DFT results

GaBNAs (Amm2, #38) | rev-vdW-DF2 | electron effective mass m* 0.30 m_e
B2Al4P5As (P3m1, #156), +1.5% isotropic strain within the (0001) plane | PBEsol | minimum optical phonon frequency ω_min at the Γ point (imaginary modes negative) 56.92 1/cm
SrCaBi4O8 (Cm, #8) | rVV10 (remark: without LO-TO splitting) | ω_max(Γ) 630 1/cm
Lu3AgO6 (P-1, #2) | WC | electron effective mass m* 1.20 m_e
Ti5CuAl4 (P4/mmm, #123) | PET-OMat-S (machine-learned potential) | elastic stiffness c44 99.20 GPa | Poisson's ratio from the Hill-averaged bulk and shear moduli 0.287 | longitudinal wave velocity of the polycrystalline aggregate 6.544 km s⁻¹ | isotropic aggregate VS 3.574 km s⁻¹ | θD from the mean sound velocity 472.5 K
MnNiF6 (R-3, #148) | r2SCAN | minimum optical phonon frequency ω_min at the Γ point (imaginary modes negative) 142.7 1/cm
NiTaO4 (I-4m2, #119) | PET-OMat-S (machine-learned potential) (remark: doubtful: it relaxed to a cell whose proportions differ from the given one's by over 8%) | shear modulus (VRH average) 56.96 GPa | Young's modulus E in the Hill approximation 150.8 GPa | elastic stiffness c11 325.3 GPa | elastic stiffness c12 84.25 GPa | elastic stiffness c13 93.35 GPa | elastic stiffness c33 159.0 GPa
Sc3PtIn2 (P4/mmm, #123) | PBEsol+SOC (remark: doubtful) | N(E) within ~0.2 eV of EF 0.630 states/eV per atom
ZrO2 (C2/m) | LDA (remark: doubtful: it includes the strain energy of another functional's geometry) | enthalpy of formation -3.75 eV/atom; vs expt.: ZrO2 (phase not stated): formation enthalpy -1098.2 kJ/mol
BiGaO3 (Cm, #8) | MS2 (remark: doubtful: it includes the strain energy of another functional's geometry) | enthalpy of formation -1.67 eV/atom
Sc3In2Al2N7 (R-3m, #166), +2% equibiaxial strain in (0001), other strain components zero | HSE06 (remark: without LO-TO splitting) | ω_max(Γ) 701 1/cm
In3Sb2 (P-3m1, #164) | PET-MAD-S 1.6 (machine-learned potential) | enthalpy of formation -0.05 eV/atom
BaBiAs (P21/m), on the lattice of BaSbAs | HISS (remark: doubtful) | N(E) within ~0.2 eV of EF 0.268 states/eV per atom
VAg3 (Pm-3m, #221) | HSE06 | volume 17.8 Å³/atom
CsRbHgGeSe4 (I-4, #82) | B3LYP | theoretical bandgap energy 2.17 eV
AgTlSnCl5F (P1, #1) | LDA | volume 24.3 Å³/atom